Relaxed structures from a DFT study of the C vacancy at the perfect screw dislocation in SiC (F-43m)

They can include metastable forms and reference structures, such as a clean host or a free molecule. Learned potentials proposed many of the starting structures, and made any amorphous part.

The defect in the dipole's cell (C287Si288), relaxed in r2SCAN:
575
Lattice="16.3671 -15.1168 1.5399 15.8743 15.1168 -1.5401 0 0 12.3218" pbc="T T T"
Si 23.155 7.867 -0.745
C 10.639 7.195 -0.574
C 21.364 7.265 -0.59
Si 10.642 5.309 -0.522
Si 12.422 7.832 -0.465
Si 19.551 10.423 -0.457
C 14.237 4.708 -0.385
C 19.588 4.751 -0.442
Si 16.013 5.356 -0.38
C 16.001 7.243 -0.41
Si 17.781 7.888 -0.439
C 12.418 9.718 -0.434
C 17.77 9.778 -0.395
Si 14.192 10.365 -0.361
Si 14.266 2.822 -0.277
C 14.17 12.252 -0.245
Si 15.933 12.909 -0.214
C 10.923 -0.391 0.047
Si 31.326 0.306 0.03
C 15.871 14.796 -0.017
Si 23.293 0.337 0.096
Si 26.014 0.295 0.07
Si 4.418 0.368 0.073
C 19.78 -2.81 0.303
Si 10.878 -2.28 0.296
C 4.371 2.249 0.301
Si 27.702 2.796 0.346
Si 21.554 -2.165 0.367
C 9.128 -2.99 0.525
C 25.908 2.157 0.457
Si 6.146 2.869 0.504
Si 9.095 -4.818 0.604
C 6.143 4.757 0.581
C 23.402 -5.332 0.658
Si 24.068 5.342 0.698
C 24.067 7.229 0.742
C 7.285 -5.365 0.845
Si 7.938 5.343 0.812
C 7.942 7.233 0.765
Si 25.181 -4.712 0.885
C 22.272 4.758 0.91
Si 9.734 7.839 0.917
C 25.159 -2.756 0.95
Si 22.279 2.887 0.986
Si 20.465 7.902 0.986
C 20.46 9.795 1.037
Si 5.42 -2.137 1.149
C 8.27 -0.461 1.123
C 9.805 2.145 1.073
C 11.552 4.685 1.062
Si 13.332 5.327 1.13
Si 18.689 5.378 1.105
C 13.322 7.214 1.093
C 18.682 7.267 1.083
Si 15.101 7.86 1.131
Si 11.517 10.348 1.091
C 3.648 -2.801 1.206
Si 26.959 -2.241 1.224
C 20.51 2.236 1.201
Si 11.576 2.797 1.174
C 16.911 4.735 1.169
C 15.09 9.747 1.17
Si 16.865 10.396 1.173
C 15.167 2.194 1.3
Si 16.935 2.848 1.273
C 16.835 12.283 1.29
Si 20.532 0.351 1.435
C 26.88 -0.362 1.547
C 18.781 -0.294 1.519
Si 9.947 0.267 1.461
Si 15.229 0.308 1.503
C 5.315 -0.257 1.581
C 13.476 -0.349 1.552
Si 1.746 0.338 1.556
Si 28.673 0.289 1.588
Si 13.521 -2.235 1.744
C 15.403 -12.924 1.758
Si 17.172 -12.268 1.778
C 17.089 -2.832 1.762
Si 18.857 -2.176 1.776
C 28.607 2.169 1.83
Si 3.473 2.875 1.844
C 17.153 -10.381 1.882
Si 13.579 -9.79 1.923
Si 18.93 -9.734 1.942
Si 15.348 -7.256 1.92
C 15.339 -5.369 1.881
Si 17.115 -4.719 1.878
C 11.756 -2.887 1.852
C 11.795 -10.434 1.993
C 13.569 -7.903 1.958
C 18.926 -7.846 1.966
C 20.709 -5.316 2.011
Si 11.765 -4.772 1.959
C 22.509 -2.792 2.043
Si 8.18 -2.249 2.012
Si 9.986 -7.286 2.125
Si 20.71 -7.206 2.061
C 9.986 -5.407 2.124
Si 22.5 -4.692 2.142
Si 6.996 0.445 2.108
C 7.052 2.309 2.097
Si 24.979 2.827 2.133
C 24.982 4.708 2.176
Si 23.157 7.878 2.335
Si 6.377 -4.697 2.447
C 8.858 4.698 2.425
C 26.101 -5.39 2.45
C 6.384 -2.795 2.543
Si 23.114 0.463 2.543
C 23.178 2.322 2.51
Si 8.859 2.806 2.492
Si 21.366 5.386 2.494
C 10.636 7.208 2.504
C 21.366 7.271 2.489
Si 24.3 -2.227 2.57
C 19.587 4.754 2.635
Si 10.645 5.318 2.556
Si 12.42 7.838 2.614
Si 17.779 7.886 2.641
C 12.412 9.724 2.645
Si 19.548 10.417 2.623
C 27.875 -2.884 2.745
Si 19.602 2.869 2.739
C 14.232 4.703 2.696
Si 16.01 5.353 2.7
C 16 7.24 2.67
C 17.768 9.774 2.686
Si 14.188 10.368 2.72
Si 2.726 -2.177 2.813
C 12.482 2.161 2.778
C 17.834 2.224 2.831
Si 14.257 2.815 2.804
C 14.165 12.255 2.838
Si 29.64 -2.235 2.855
Si 15.929 12.911 2.87
C 21.438 -0.258 3.018
Si 12.536 0.28 3.042
Si 17.879 0.338 3.025
C 10.732 -0.375 3.132
C 2.626 -0.293 3.064
C 16.13 -0.321 3.066
C 29.6 -0.349 3.065
Si 31.349 0.309 3.099
Si 4.362 0.359 3.146
C 15.869 14.797 3.072
Si 26.069 0.278 3.193
C 18.073 -12.892 3.295
Si 14.506 -12.296 3.336
C 14.421 -2.864 3.3
Si 16.184 -2.206 3.266
C 14.48 -10.409 3.439
Si 16.257 -9.76 3.432
C 18.017 -5.338 3.445
Si 14.441 -4.749 3.413
C 19.772 -2.799 3.383
Si 10.835 -2.251 3.376
Si 21.545 -2.139 3.443
C 4.37 2.249 3.382
Si 27.7 2.803 3.435
C 19.827 -10.358 3.489
C 16.247 -7.873 3.462
Si 12.672 -7.281 3.516
Si 18.026 -7.226 3.489
C 12.668 -5.398 3.484
Si 19.798 -4.691 3.506
C 24.391 -0.452 3.5
C 25.928 2.155 3.542
Si 10.896 -9.8 3.58
Si 21.607 -9.727 3.627
C 10.892 -7.92 3.622
C 21.607 -7.846 3.634
C 9.046 -2.819 3.601
Si 6.135 2.923 3.595
C 23.406 -5.364 3.74
Si 9.066 -4.742 3.681
C 6.137 4.782 3.669
Si 23.4 -7.247 3.792
Si 24.057 5.349 3.784
C 7.943 7.229 3.849
C 24.064 7.235 3.822
C 7.28 -5.346 3.925
Si 7.94 5.345 3.895
Si 25.215 -4.813 3.977
C 25.248 -2.984 4.047
C 22.26 4.769 4.006
Si 9.737 7.826 4.017
Si 22.26 2.89 4.082
C 11.546 4.677 4.144
Si 20.461 7.901 4.067
C 20.454 9.788 4.119
Si 5.421 -2.159 4.228
C 9.785 2.118 4.176
C 16.911 4.734 4.249
Si 13.329 5.323 4.211
Si 18.687 5.378 4.186
C 13.319 7.212 4.173
C 18.68 7.265 4.163
Si 15.1 7.859 4.211
Si 11.515 10.338 4.184
C 3.647 -2.811 4.286
Si 26.996 -2.278 4.305
C 20.492 2.248 4.283
Si 11.567 2.782 4.262
C 15.088 9.747 4.251
Si 16.865 10.397 4.253
C 15.166 2.193 4.377
Si 16.933 2.847 4.352
C 16.835 12.285 4.372
Si 20.522 0.362 4.508
C 13.472 -0.353 4.6
C 27.042 -0.392 4.587
C 5.255 -0.291 4.639
C 18.764 -0.286 4.596
Si 15.223 0.305 4.564
Si 6.976 0.417 4.626
Si 9.902 0.242 4.72
Si 1.748 0.339 4.65
Si 28.737 0.279 4.659
C 15.412 -12.922 4.837
C 17.084 -2.831 4.844
Si 13.515 -2.239 4.812
Si 17.178 -12.267 4.858
C 11.751 -2.893 4.909
Si 18.849 -2.17 4.855
C 28.62 2.164 4.906
Si 3.473 2.874 4.928
C 17.155 -10.381 4.962
Si 13.58 -9.786 5.006
Si 18.931 -9.736 5.022
C 13.57 -7.9 5.041
C 18.924 -7.851 5.046
Si 15.348 -7.254 5.003
C 15.337 -5.368 4.964
Si 11.763 -4.776 5.027
Si 17.112 -4.718 4.96
C 11.801 -10.428 5.076
Si 20.706 -7.217 5.139
C 20.699 -5.331 5.088
C 22.486 -2.829 5.093
Si 9.983 -7.285 5.189
C 9.983 -5.406 5.173
Si 22.487 -4.715 5.209
C 24.373 -0.469 5.175
C 7.041 2.24 5.156
Si 24.954 2.803 5.195
Si 8.174 -2.3 5.269
C 24.969 4.697 5.253
Si 23.154 7.873 5.419
Si 6.367 -4.71 5.536
Si 24.292 -2.309 5.471
C 8.849 4.691 5.506
C 26.106 -5.418 5.563
C 6.366 -2.822 5.645
C 8.263 -0.47 5.609
C 23.154 2.261 5.575
Si 8.839 2.798 5.572
Si 10.642 5.307 5.641
Si 21.36 5.4 5.575
C 10.639 7.192 5.591
C 21.361 7.277 5.573
C 19.583 4.759 5.719
Si 12.42 7.832 5.698
Si 17.782 7.887 5.723
C 12.414 9.717 5.731
Si 19.551 10.421 5.705
C 27.875 -2.898 5.846
Si 19.596 2.874 5.82
C 14.238 4.708 5.777
Si 16.014 5.355 5.782
C 16.002 7.242 5.751
C 17.77 9.777 5.767
Si 14.188 10.365 5.803
Si 2.729 -2.172 5.895
Si 29.634 -2.239 5.947
C 12.501 2.165 5.861
C 17.828 2.225 5.914
Si 14.267 2.821 5.886
C 14.163 12.252 5.924
Si 15.926 12.908 5.953
C 16.108 -0.321 6.148
C 21.341 -0.311 6.074
Si 26.013 0.237 6.076
Si 12.62 0.28 6.121
Si 17.862 0.338 6.101
Si 23.047 0.441 6.095
C 10.925 -0.391 6.209
C 29.596 -0.354 6.169
C 2.653 -0.288 6.154
Si 31.339 0.306 6.195
Si 4.417 0.368 6.237
C 15.861 14.794 6.158
Si 16.175 -2.206 6.345
C 18.073 -12.891 6.379
Si 14.51 -12.295 6.415
C 14.409 -2.861 6.38
C 14.482 -10.409 6.519
Si 16.257 -9.761 6.512
C 16.246 -7.875 6.542
C 18.013 -5.344 6.525
Si 14.435 -4.748 6.494
C 19.76 -2.816 6.458
Si 10.878 -2.279 6.458
Si 21.53 -2.166 6.503
C 4.371 2.248 6.463
Si 27.681 2.78 6.5
C 19.827 -10.358 6.571
Si 12.666 -7.28 6.597
Si 18.024 -7.229 6.569
C 12.658 -5.393 6.566
Si 19.791 -4.702 6.583
C 25.898 2.117 6.592
Si 10.886 -9.801 6.658
Si 21.606 -9.721 6.717
C 10.881 -7.911 6.702
C 21.606 -7.841 6.718
C 9.128 -2.989 6.687
Si 6.145 2.868 6.666
C 6.142 4.755 6.743
C 23.399 -5.355 6.817
Si 9.095 -4.816 6.766
Si 23.4 -7.242 6.872
Si 24.063 5.347 6.863
C 7.941 7.23 6.928
C 24.066 7.234 6.905
C 7.285 -5.361 7.006
Si 25.189 -4.758 7.049
Si 7.937 5.341 6.974
C 25.177 -2.867 7.102
C 22.26 4.785 7.081
Si 9.733 7.833 7.087
C 9.805 2.146 7.235
Si 22.263 2.922 7.151
C 11.552 4.686 7.226
C 18.682 7.267 7.247
Si 20.466 7.903 7.153
C 20.461 9.795 7.201
Si 5.42 -2.138 7.311
C 8.27 -0.46 7.284
Si 11.577 2.797 7.337
C 16.913 4.735 7.333
Si 13.333 5.327 7.292
Si 18.691 5.379 7.271
C 13.322 7.214 7.255
Si 15.101 7.859 7.293
C 15.089 9.746 7.333
Si 11.509 10.346 7.258
Si 16.864 10.395 7.335
C 3.648 -2.802 7.369
Si 26.949 -2.255 7.376
C 20.497 2.246 7.36
Si 16.938 2.847 7.44
C 15.17 2.194 7.465
C 16.833 12.282 7.453
C 26.87 -0.379 7.644
Si 9.948 0.267 7.623
Si 20.473 0.352 7.581
C 5.314 -0.257 7.744
C 13.477 -0.35 7.717
C 18.74 -0.296 7.68
Si 1.739 0.337 7.725
Si 15.231 0.307 7.67
Si 28.641 0.276 7.724
C 15.409 -12.923 7.92
Si 17.174 -12.267 7.94
C 17.081 -2.836 7.922
Si 13.521 -2.236 7.907
Si 18.845 -2.177 7.932
C 17.154 -10.381 8.043
C 15.335 -5.371 8.043
Si 17.11 -4.721 8.039
C 11.756 -2.887 8.014
C 28.597 2.16 7.983
Si 3.471 2.874 8.006
C 11.791 -10.442 8.15
Si 13.574 -9.795 8.083
Si 18.929 -9.735 8.103
C 13.566 -7.906 8.119
C 18.924 -7.849 8.126
Si 15.346 -7.258 8.081
Si 11.765 -4.772 8.121
Si 20.706 -7.21 8.22
C 20.701 -5.324 8.168
C 22.49 -2.809 8.172
Si 8.181 -2.249 8.173
Si 9.985 -7.285 8.288
C 9.987 -5.406 8.286
Si 22.489 -4.698 8.288
Si 6.996 0.445 8.27
C 7.052 2.309 8.259
Si 24.976 2.799 8.267
C 24.982 4.694 8.328
Si 23.083 0.446 8.521
Si 23.158 7.877 8.499
C 26.098 -5.401 8.626
Si 6.378 -4.696 8.61
Si 24.288 -2.252 8.633
C 23.182 2.306 8.644
C 8.858 4.7 8.588
C 6.385 -2.794 8.704
Si 8.859 2.806 8.654
Si 10.645 5.318 8.721
Si 21.372 5.382 8.668
C 10.635 7.21 8.672
C 21.367 7.269 8.66
C 19.591 4.754 8.803
C 16.001 7.24 8.832
Si 12.42 7.838 8.777
Si 17.78 7.885 8.804
C 12.41 9.725 8.809
C 17.769 9.773 8.847
Si 19.549 10.417 8.786
C 27.857 -2.885 8.916
C 12.483 2.161 8.941
Si 19.613 2.868 8.908
C 14.234 4.703 8.858
Si 16.011 5.352 8.863
Si 14.187 10.368 8.882
Si 2.725 -2.178 8.976
Si 29.619 -2.238 9.022
C 17.843 2.224 9.001
Si 14.259 2.815 8.968
C 14.158 12.256 9
Si 15.924 12.91 9.031
C 21.422 -0.253 9.128
C 24.353 -0.549 9.245
C 29.54 -0.353 9.241
C 2.624 -0.295 9.228
C 16.138 -0.321 9.24
Si 12.537 0.28 9.206
Si 17.89 0.338 9.201
C 15.853 14.796 9.234
C 10.733 -0.375 9.295
Si 25.968 0.231 9.301
Si 31.313 0.305 9.27
Si 4.361 0.359 9.308
Si 16.187 -2.207 9.43
C 18.071 -12.893 9.459
Si 14.495 -12.302 9.492
C 14.423 -2.865 9.463
C 19.773 -2.798 9.535
Si 10.836 -2.251 9.538
C 4.369 2.25 9.544
C 14.476 -10.413 9.599
Si 16.253 -9.762 9.592
C 16.246 -7.874 9.622
Si 18.025 -7.226 9.649
C 12.668 -5.4 9.646
C 18.018 -5.337 9.605
Si 14.441 -4.75 9.575
Si 21.545 -2.121 9.565
Si 27.681 2.784 9.582
C 19.826 -10.358 9.651
Si 10.892 -9.809 9.735
Si 12.67 -7.285 9.677
Si 19.798 -4.688 9.661
C 25.91 2.129 9.69
Si 21.607 -9.725 9.788
C 10.891 -7.926 9.782
C 21.607 -7.843 9.794
Si 9.066 -4.743 9.843
C 9.046 -2.819 9.763
Si 6.135 2.925 9.757
C 6.138 4.786 9.83
C 23.402 -5.356 9.898
Si 24.065 5.334 9.939
Si 23.398 -7.242 9.951
C 7.942 7.238 10.01
C 24.066 7.225 9.981
C 7.281 -5.346 10.088
Si 25.203 -4.799 10.143
Si 7.941 5.35 10.056
C 25.22 -2.953 10.196
Si 22.3 2.83 10.244
C 22.279 4.731 10.174
Si 9.734 7.838 10.181
Si 20.462 7.899 10.231
C 9.785 2.119 10.337
C 11.546 4.677 10.305
C 13.321 7.212 10.333
C 18.68 7.264 10.326
C 20.454 9.787 10.282
Si 11.515 10.344 10.345
C 3.648 -2.812 10.447
Si 5.421 -2.159 10.388
Si 11.567 2.782 10.423
C 16.912 4.734 10.412
Si 13.33 5.323 10.372
Si 18.689 5.376 10.35
Si 15.101 7.859 10.371
C 15.09 9.747 10.41
Si 16.866 10.397 10.413
Si 26.96 -2.28 10.473
C 15.17 2.193 10.541
C 20.521 2.24 10.453
Si 16.938 2.847 10.517
C 16.837 12.285 10.529
Si 15.229 0.306 10.731
Si 20.597 0.362 10.671
C 13.476 -0.353 10.764
C 26.883 -0.395 10.804
C 5.256 -0.291 10.8
C 18.817 -0.285 10.777
Si 1.74 0.338 10.811
Si 28.653 0.274 10.84
Si 6.977 0.418 10.786
Si 9.901 0.242 10.88
C 15.399 -12.925 10.998
Si 17.17 -12.27 11.018
C 17.095 -2.828 11.007
Si 13.518 -2.238 10.975
Si 18.867 -2.17 11.017
C 17.152 -10.382 11.123
C 15.34 -5.368 11.126
Si 17.117 -4.717 11.121
C 11.752 -2.894 11.07
C 28.598 2.159 11.069
Si 3.471 2.875 11.088
C 11.795 -10.44 11.234
Si 13.575 -9.793 11.165
Si 18.93 -9.734 11.182
C 13.569 -7.904 11.202
C 18.926 -7.847 11.206
Si 15.348 -7.256 11.163
C 20.707 -5.317 11.247
Si 11.764 -4.777 11.188
C 22.481 -2.793 11.244
Si 9.984 -7.29 11.348
Si 20.71 -7.209 11.299
C 9.983 -5.409 11.334
C 7.041 2.241 11.317
Si 24.982 2.794 11.337
Si 22.5 -4.699 11.368
Si 8.174 -2.301 11.43
C 24.978 4.689 11.412
Si 24.255 -2.2 11.565
C 26.099 -5.393 11.729
Si 6.367 -4.711 11.698
Si 8.839 2.799 11.732
C 8.849 4.693 11.665
Si 21.369 5.381 11.731
C 6.366 -2.823 11.806
C 8.262 -0.47 11.769
C 23.225 2.165 11.751
C 27.864 -2.89 12.009
C 12.501 2.165 12.02
Si 19.609 2.866 11.982
Si 2.731 -2.171 12.053
Si 29.628 -2.24 12.107
C 17.838 2.223 12.076
C 29.564 -0.353 12.33
C 2.655 -0.287 12.309
C 16.125 -0.318 12.311
C 21.49 -0.31 12.271
Si 12.619 0.28 12.281
Si 17.888 0.338 12.266
C 18.069 -12.892 12.539
C 14.415 -2.859 12.542
Si 16.183 -2.204 12.507
Si 14.498 -12.301 12.574
C 14.477 -10.414 12.68
C 19.827 -10.355 12.732
Si 16.254 -9.762 12.672
C 16.247 -7.875 12.703
Si 18.027 -7.227 12.73
C 12.66 -5.393 12.726
C 18.02 -5.34 12.687
Si 14.438 -4.747 12.655
Si 19.801 -4.696 12.747
Si 10.89 -9.803 12.815
Si 12.668 -7.28 12.757
Si 21.607 -9.716 12.878
C 10.883 -7.913 12.862
C 21.61 -7.832 12.879
Si 23.404 -7.23 13.034
